Computed values

formula  space group  system  method  remark  defect formation energy [eV]
Ge6SSe4Te  P1  neutral Cu interstitial, 24-atom cell, from the pure elements  vdW-DF2  doubtful: it includes the strain energy of another functional's geometry  2.79
Cu3In2PdZr2  P-4m2, #115  neutral palladium monovacancy, 32-atom supercell, referenced to the pure elements  PET-OMat-S (machine-learned potential)  -  1.68
Ag2IrZn5  C2/m, #12  neutral zinc on the iridium site, 32-atom supercell, referenced to the pure elements  HSE06  doubtful: it includes the strain energy of another functional's geometry  1.27
Hf2TaSe3Te3  P3m1  neutral Ta-on-Hf antisite (next to 6 Te), 36-atom cell, from the pure elements  LDA  doubtful: it includes the strain energy of another functional's geometry  1.44
Cu4Hf2Si4Ti  C2/m, #12  neutral copper monovacancy, 33-atom supercell, referenced to the pure elements  PBEsol  -  0.69
Sb5Ti10V  C2, #5  neutral titanium monovacancy (6-fold site), 32-atom supercell, referenced to the pure elements  LDA  doubtful: it includes the strain energy of another functional's geometry  1.67
OSrTeZn  P63mc, #186  neutral strontium monovacancy, 32-atom supercell, referenced to the pure elements  r²SCAN  -  7.41
C2CuZr4  Cmcm, #63  neutral copper on the zirconium site (next to 3 C), 28-atom supercell, referenced to the pure elements  r²SCAN  -  2.92